We ran r²SCAN+rVV10 on a surface O atom (bonded to Si, and to Si of the adsorbate; 2.3 Å below the adsorbate-free surface's top heavy atom) beside reacted SiCl4 (split into Cl3Si (on O) and Cl (on Si)) on non-crystalline SiO2 carrying 4.1 Si-CH3 terminations per nm² of surface (coverage 0.69 per nm²) (remark: one small patch, and a learned potential made the glass; other products may be lower) and found that its bonded O–Si distance is 1.63 Å and its O(surface)-Si(adsorbate) bond distance is 1.60 Å.